First-principles data

Crystal  Case  Theory  Remark  Harmonic wavenumber [cm-1]  Harmonic frequency with H replaced by D [cm-1]
SiO2 (amorphous, surface OH: 4.1 nm⁻²)  band of the O-H stretch of weakly hydrogen-bonded OH bonded to Si (one mode per cell) at the reacting site before the step O-H* + O-Ru(C5H5)* → (O)2Ru* + CpH (earlier: RuCp2 binds at O-H and loses Cp as CpH), 1.5 nm² cell  r2SCAN+rVV10  such values missed their lab check in r2SCAN+rVV10; one small patch, and a learned potential made the glass  3766  2741